First-principles data

Crystal & Symmetry & Method & ΔH$_{mix}$ from the Fd-3m end members C and Ge [meV/atom] \\
\hline
GeC$_{7}$ & P-43m, cubic & MACE-MPA-0 (machine-learned potential) & 742.2 \\